formula  space group  system  functional  remark  result
HF₂⁻-induced splitting of SiH₂(OH)-Ge(SiH₃)₃ (SiGe model cluster) at its Si–Ge bond under aqueous conditions  -  3 additional explicit water molecules, 1 M etchant, associative mechanism  ωB97M-V/SMD//B3LYP-D4  this method missed its lab check; rough, as its top isn't a saddle; ωB97M-V's barriers for Ge and SiGe are far above those from measured etch rates  gas-phase electronic part of the Gibbs energy barrier at 25 °C 11.2 kJ/mol; continuum solvation part of the Gibbs energy barrier at 25 °C -4.2 kJ/mol; zero-point part of the Gibbs energy barrier at 25 °C 5.6 kJ/mol; thermal enthalpy part of the Gibbs energy barrier at 25 °C 3.5 kJ/mol; entropic (-TΔS) part of the Gibbs energy barrier at 25 °C 46.0 kJ/mol
amorphous indium gallium zinc oxide with an atomic ratio of In:Ga:Zn = 2:1:1  -  O atom (bonded to 3 In and 1 Ga; 3.05 Å from the defect) at an O vacancy holding one H (charge +1; as H on metal; the missing O was bonded to 1 In, 1 Ga and 1 Zn; nearest metals Ga at 1.8 Å, In at 2.3 Å, Zn at 2.6 Å, Ga at 3.3 Å and Zn at 3.5 Å)  LAK on r2SCAN geometries  such values missed their lab check; a learned potential made the glass  quadrupole coupling C_Q of ¹⁷O 2.54 MHz
isolated slab with 6 metal-atom layers built from bulk ferroelectric Pca21 HfO₂ in the (001) orientation  -  polar direction [001], HF taken up on top and bottom (1 each per 26 Å² cell), faces identified by the polarization of the freshly cut slab  r2SCAN+rVV10  not checked against measurements; the film left that phase as it relaxed, and what it became depends on the search  excess stress per face along the cell's 5.01 Å edge (positive if tensile) -2.82 N/m; excess stress per face perpendicular to the cell's 5.01 Å edge (positive if tensile) 2.09 N/m; magnitude of the shear excess stress per face along the cell's 5.01 Å edge 1.07 N/m
amorphous In-Ga-Zn oxide (In:Ga:Zn = 3:2:1)  -  Ga atom (bonded to 4 O; 2.59 Å from the defect) at interstitial H (charge +1; as a hydroxyl; nearest metals In at 2.6 Å, Ga at 2.6 Å, In at 2.8 Å, In at 3.1 Å and In at 3.1 Å)  LAK on r2SCAN geometries  such values missed their lab check; a learned potential made the glass; includes a lasting rearrangement of the glass  quadrupole coupling C_Q of ⁷¹Ga 18.7 MHz
cubic boron arsenide  -  Cr atom occupying a B lattice site (Cr_B), 1 × 10^20 defects per cm^3, each with charge +1 and 2 unpaired electrons, no phonon scattering by free carriers  r2SCAN + T-matrix and Boltzmann transport  this method missed its lab check on dopants that give free carriers; leaves out scattering by the defect's spin or reorientation  mean phonon-defect scattering rate (1.5 THz) 0.91 ns⁻¹; mean phonon-defect scattering rate (2 THz) 4.1 ns⁻¹; mean phonon-defect scattering rate (3 THz) 260 ns⁻¹; mean phonon-defect scattering rate (4 THz) 100 ns⁻¹; mean phonon-defect scattering rate (6 THz) 75 ns⁻¹; mean phonon-defect scattering rate (8 THz) 53 ns⁻¹
amorphous In-Ga oxide (In:Ga = 3:1)  -  In atom (with a share of the trapped electrons; neighbours O at 2.16, 2.26, 2.29 and 2.44 Å; nearest metal Ga at 2.71 Å; 1.89 Å from the defect) at an O vacancy (charge 0; the missing O was bonded to 1 In and 2 Ga; nearest metals Ga at 1.5 Å, In at 1.9 Å, Ga at 2.4 Å, Ga at 2.7 Å and Ga at 3.5 Å)  LAK ΔSCF on r2SCAN geometries  not checked against measurements; a learned potential made the glass  core-level In 3d binding-energy shift (relative to its element's mean in the defect-free film) -0.25 eV
initially bare InP(110), after adsorbing 10.9 H per nm²  -  removal of one surface atom as PH3(g), 1.47 nm² cell  RPBE//r2SCAN+rVV10  not checked against measurements; a rebuilt layer, which a real surface needn't reach; an upper bound  removal energy (at the easiest site found, with any ligands taken from the surface) 0.29 eV
atomic H adsorbed on TiN(111), with a full layer of F in the places of the next N  -  surface coverage 1.08 /nm²  RPBE  not checked against measurements; an idealized termination; a bond of the surface opens  adsorption energy (negative if bound) -1.13 eV; adsorption energy (against half a free H2 molecule) 1.16 eV
a-La₂O₃/a-SiO₂ stack  -  model's 52 O atoms bonded to two Si in the amorphous SiO2 in a stack  PBEsol on HSE06 geometries  atoms' shifts narrowly missed their lab check; one small model of the interface; includes this model's interface dipole  mean initial-state O 1s binding-energy shift (relative to the mean line inside the amorphous La2O3) 1.63 eV; lowest initial-state O 1s binding-energy shift (relative to the mean line inside the amorphous La2O3) 1.20 eV; highest initial-state O 1s binding-energy shift (relative to the mean line inside the amorphous La2O3) 2.03 eV
pre-reactive complex for gas-phase ligand exchange between ScBr₃ and Al(CH₃)₂Cl to form ScBr₂Cl and Al(CH₃)₂Br  -  in the singlet electronic state  ωB97X-D3(BJ)  -  entropy at 298 K and 1 bar relative to the separated reactants -181.1 J/(mol K); Sc-C distance (additional bond between the two reactants) 2.26 Å; Sc-C Mayer bond order (additional bond between the two reactants) 0.58; total Hirshfeld charge on the first reactant's atoms 0.00 e
one Cl atom on free-standing pristine monolayer h-BN  -  -  rev-vdW-DF2 on r2SCAN+rVV10 geometries  r2SCAN+rVV10 missed the one such barrier measured; bonds of the sheet break open; partly strain, at r2SCAN+rVV10's lattice constant  energy relative to the free atom (at the transition state for passing through) 8.25 eV; energy relative to ½ Cl2 (at the transition state for passing through) 9.66 eV
amorphous InGaZnO4 of low density (5.24 g/cm³)  -  Ga atom (bonded to 4 O; 3.21 Å from the defect) at an O vacancy holding two H (charge +2; as one H on metal and a hydroxyl; the missing O was bonded to 2 Ga and 2 Zn; nearest metals Ga at 1.8 Å, Ga at 1.9 Å, Zn at 2.6 Å, Zn at 3.4 Å and Zn at 3.6 Å)  HSE06 on r2SCAN geometries  such values missed their lab check; a learned potential made the glass; includes a lasting rearrangement of the glass  quadrupole coupling C_Q of ⁷¹Ga 17.5 MHz
gaseous PtHMe3⁺  -  doublet, cation of: hydridotrimethylplatinum  ωB97X-D3(BJ)  -  zero-point energy 3.133 eV
hydroxylated (0001) surface of wurtzite ZnO with 5.6 bridging OH groups per nm²  -  surface Zn atom (bonded to 3 O, and to N of the adsorbate; 1.6 Å below the adsorbate-free surface's top heavy atom) beside intact adsorbed aniline, at a coverage of 0.92/nm²  r2SCAN ΔSCF on r2SCAN+rVV10 geometries  the slab has an unscreened polarization field; the slab's own field lowers the top's lines by roughly 0.2 eV against the substrate's; its calibration, in a metal, may not carry over; a bond of the surface opens  core-level Zn 2p3/2 binding energy (from the vacuum level of the adsorbate-free surface, calibrated to one measured line) 1024.26 eV
gaseous Li(MeCp)  -  name: (methylcyclopentadienyl)lithium  ωB97M-V//ωB97X-D3(BJ)  -  C 2p share of the orbital emptied by vertical ionization 94 %; H 1s share of the orbital emptied by vertical ionization 4 %; root-mean-square radius of the orbital emptied by vertical ionization 1.8 Å
gas-phase oxidative addition RhCp + HCl → RhHCpCl  -  -  ωB97X-D3(BJ)  -  Hirshfeld charge on the Rh in the product 0.31 e
RuAl (ruthenium aluminide)  #221  aluminum-on-ruthenium-site plus ruthenium monovacancy pair  r2SCAN + transition-state theory with r2SCAN vibrations  this method missed its lab check on diffusion in compounds; uses lower magnetic states in which it wasn't relaxed  log10 of the defect's own diffusion coefficient in cm²/s at 300 °C -23.4
wurtzite AlN with 33.3% Gd on the cation sublattice  -  (0001) film, equibiaxial strain -2%, one SQS realization (Al₃₂Gd₁₆N₄₈), single polarization domain  DFT (LDA)  not checked against measurements  elastic constant C11 245 GPa; elastic constant C12 135 GPa; elastic constant C13 132 GPa; elastic constant C33 262 GPa; elastic constant C44 50 GPa
the gas-phase protolysis MoOCl4 + N2H4 → MoO(NH2NH)Cl3 + HCl  -  -  ωB97X-D3(BJ)  -  Mo-N distance (new bond in the first product) 1.97 Å; Mo-N Mayer bond order (new bond in the first product) 1.55; Hirshfeld charge on the Mo in the first product 0.77 e; H-Cl distance (new bond in the second product) 1.28 Å; H-Cl Mayer bond order (new bond in the second product) 0.99
Si(111):H (1 H per top Si)  -  etch step (*Si)GeF3 + H2O(g) → *SiH + GeF3(OH)(g) (H2O breaking the last Ge-Si back bond), in-plane cell area of 1.15 nm²  r2SCAN+rVV10  -  zero-point correction to the activation barrier (from the adsorbed state) -0.17 eV; zero-point correction to the transition-state energy (relative to the separated reactants) -0.09 eV; zero-point correction to the adsorption energy before reaction 0.08 eV; zero-point correction to the reaction energy (from the separated reactants to the separated products) -0.02 eV
S-adsorbed Mo(110) (θ = 1.2 S/nm², initially adsorbate-free surface)  -  removal of one surface atom as Mo(g), cell area 0.84 nm²  r2SCAN+rVV10  not checked against measurements; an upper bound  removal energy (at the easiest site found, with any ligands taken from the surface) 7.37 eV
e + TiOI₂ → O + TiI₂+ + 2e (dissociative ionization, gas phase)  -  -  B2GP-PLYP-D3(BJ)//ωB97X-D3(BJ)  not checked against measurements  thermochemical threshold energy at 0 K 14.59 eV
the gas-phase dissociative ionization e⁻ + SeMe(SiH3) → SeMe⁺ + SiH3 + 2 e⁻  -  -  B2GP-PLYP-D3(BJ)//ωB97X-D3(BJ)  not checked against measurements  thermochemical threshold energy at 0 K 11.91 eV
Cu_i in amorphous Si₄O₅N₂  -  net charge +1, Fermi energy at midgap, cell average over ground-state sites  DFT (r2SCAN)  not checked against measurements; a learned potential made the glass  solution energy (against bulk Cu) 1.42 eV; solution energy (against a free Cu atom) -2.48 eV